Simulation summary

| Crystal | Case | Functional | Remark | log10(k_rev/s⁻¹) at 300 °C, per site at unit coverages |
|---|---|---|---|---|
| dissociation step *CH3OH → *CH3 + *OH on F/Ir(211) with 12.8 F atoms per nm² already on the surface | surface cell area 1.09 nm² | harmonic transition-state theory on RPBE//rev-vdW-DF2 | the layer rearranges into a higher form than its reference, and a lower one may exist; the barrier may be far too high, as the path may not begin at the reactant's lowest pose | 8.3 |
| SiH4* + Cl* → SiH3* + HCl* step on Si-terminated CoSi2(111) bearing a Cl precoverage of 9.9 atoms per nm² | surface cell area 1.12 nm² | harmonic transition-state theory on RPBE//rev-vdW-DF2 | the surface itself rearranges; the layer rearranges into a lower form than its reference; an adsorbed state may be short-lived; the layer has a lower arrangement that the search missed; the barrier may be too high, as the path starts above the reactants' lowest state; the layer rearranges into a higher form than its reference, and a lower one may exist; may include a further rebuilding of the surface | -9.5 |